Computed values

| compound | symmetry | functional | result |
|---|---|---|---|
| In₂SnSe₅ (indium tin selenide) | P1 | r2SCAN+rVV10 shifted to the HSE06 gap | calculated energy difference ΔE (absorption onset minus band gap) 0.10 eV; energy at which direct absorption first reaches 10 per micrometre 2.59 eV; coefficient of direct absorption for 589 nm light 2.8 per μm; η_max of an ideal 0.5 μm thick solar cell (direct transitions only) 24.4 % |
| Ca-Pt-Ag-Ga compound Ca₂Pt₄AgGa₃ | P4̄m2 | DFT (r2SCAN) | abs. cross section per particle volume (small sphere in water, 400–700 nm) 23 μm²/μm³; abs. cross section per particle volume (small sphere in water, 700–1350 nm) 4.7 μm²/μm³ |
| Pd9Sn2Sb | P4/mmm | DFT (r2SCAN) | N(EF) 0.30 per eV per atom |
| Cs₃NpBr₆ (cesium neptunium bromide) | P2₁/c | hybrid DFT (HSE06) | calculated band gap 3.80 eV |